Within HSE06, a near-interface N dangling bond back-bonded to three Ga atoms in Al2O3/GaN(0001) (1.2 Å into the GaN from its (000-1) nitrogen-face interface with Al2O3 (interface 2)) (remark: one site in one model; this method failed its lab check on Si and SiC) is found to have a thermodynamic charge transition level ε(0/-1) referenced to the GaN valence band maximum of 1.28 eV.
an N vacancy with added O near the interface of SiO2 on the polar faces of GaN (1.3 Å into the GaN from its (0001) gallium-face interface with SiO2 (interface 1)) was studied in HISS (remark: one site in one model; the same calculation in HSE06 missed its lab check), where its thermodynamic charge transition level ε(+1/0) referenced to the GaN valence band maximum equals 3.22 eV and its thermodynamic charge transition level ε(0/-1) referenced to the GaN valence band maximum equals 3.55 eV.
Within HSE06, a Si dangling bond (backed by three N) with P in place of the Si near the interface of Si3N4 on the polar faces of GaN (1.0 Å into the amorphous Si3N4 from interface 2, the N face, (000-1), of GaN against Si3N4) (remark: one site in one model; one charge is only metastable; the glass itself may hold the carrier; this method missed its lab check) is found to have a thermodynamic charge transition level ε(-1/-2) referenced to the GaN valence band maximum of 3.99 eV.
interstitial H near the interface of pseudomorphic Al0.25Ga0.75N on GaN(0001) (5.2 Å into the Al0.25Ga0.75N from interface 2, the N face, (000-1), of GaN against Al0.25Ga0.75N, bonded to 1 Ga + 1 N at charge +1, bonded to 3 Ga at charge -1) was studied in TASK (remark: one site in one model; a metastable level in HSE06; the same calculation in HSE06 missed its lab check), where its thermodynamic charge transition level ε(0/-1) referenced to the GaN valence band maximum equals 1.35 eV.